First-principles data

At the DFT (r2SCAN) level, Fe7Rh in Im-3m shows a largest site-resolved magnetic moment of 2.95 μ_B, a magnetic polarization J of 2.40 T, a Fermi-level spin polarization magnitude of 69 % and a magnetic energy difference ΔE = E_other − EFM (lowest-energy other order) of 176 meV per magnetic atom.

According to DFT (r2SCAN), Y2MnS4 in Cmc21 has an average volume per atom of 21.6 Å³/atom.

According to DFT (r2SCAN), Sc3ZnC in Pm-3m has a magnetic moment of 0.18 Bohr magnetons per atom.

At the DFT (r2SCAN) level, PaUC2 in R-3m shows an average volume per atom of 15.9 Å³/atom.

At the DFT (r2SCAN) level, Na3N in Pm-3m shows a calculated density of 1.32 g/cm^3, a cohesive energy Ec of 1.81 eV atom⁻¹ and a density of states at the Fermi energy of 0.107 per eV per atom.

At the DFT (r2SCAN) level, the (112) surface of TaIr2Zn in I4/mmm shows a surface energy of 2.27 J/m2.

At the r²SCAN+D4 level, a (011)-oriented surface of P4O7Se in P-1 shows a surface energy of 0.18 J/m2.

According to DFT (r2SCAN), CuAsTe in Pnma has an average volume per atom of 24.7 Å³/atom.

At the derived from diffusion Monte Carlo on cohesion (with LDA's fixed nodes) and from the RPA on formation and cohesion (on r²SCAN's orbitals) level, LiSi2N3 in Cmc21 shows a cohesive-energy deficit in the random-phase approximation (RPA) of 0.23 eV atom⁻¹.

According to hybrid DFT (HSE06), ZnAl2GeN4 in I-42m has a theoretical minimum direct energy gap of 4.23 eV and a theoretical energy gap including spin-orbit interaction of 4.22 eV.

At the DFT (r2SCAN) level, Mn3Al5 in P4/mmm shows a largest site-resolved magnetic moment of 3.05 μ_B, a magnetic polarization J of 0.00 T, a Fermi-level spin polarization magnitude of 0.00 % and a magnetic energy difference ΔE = E_other − EFM (lowest-energy other order) of -19.4 meV per magnetic atom.

At the DFT (r2SCAN) level, HgZn3Te4 in I-42m shows a calculated density of 6.25 g/cm^3, a formation energy with respect to competing phases of 6 meV per atom and a cohesive energy Ec of 2.21 eV atom⁻¹.